Simulation summary

According to scalar-relativistic r2SCAN, an isolated system of one neutral bromine atom and one neutral palladium atom (energies in the center-of-mass system, collision at zero impact parameter, lowest state found) (remark: not checked against measurements) has a classical turning point at 1 eV of 1.807 Å, a classical turning point at 3 eV of 1.728 Å, a classical turning point at 10 eV of 1.573 Å, a classical turning point at 30 eV of 1.371 Å, a classical turning point at 100 eV of 1.121 Å and a classical turning point at 300 eV of 0.896 Å. According to scalar-relativistic Hartree-Fock, an isolated system of one neutral iron atom and one neutral gallium atom (energies in the center-of-mass system, collision at zero impact parameter, lowest state found) (remark: not checked against measurements) has a classical turning point at 1000 eV of 0.535 Å and a classical turning point at 3000 eV of 0.3809 Å. At the scalar-relativistic CCSD(T) level, an isolated pair of neutral Ga and Rh atoms (lowest electronic state found, head-on collision, by centre-of-mass energy) (remark: not checked against measurements) shows a classical turning point at 1 eV of 1.730 Å, a classical turning point at 3 eV of 1.662 Å, a classical turning point at 10 eV of 1.518 Å, a classical turning point at 30 eV of 1.329 Å, a classical turning point at 100 eV of 1.084 Å and a classical turning point at 300 eV of 0.847 Å. According to scalar-relativistic ωB97M-V, an isolated system of one neutral strontium atom and one neutral rhodium atom (energies in the center-of-mass system, collision at zero impact parameter, lowest state found) (remark: not checked against measurements) has a classical turning point at 1 eV of 1.811 Å, a classical turning point at 3 eV of 1.719 Å, a classical turning point at 10 eV of 1.562 Å, a classical turning point at 30 eV of 1.369 Å, a classical turning point at 100 eV of 1.127 Å and a classical turning point at 300 eV of 0.907 Å.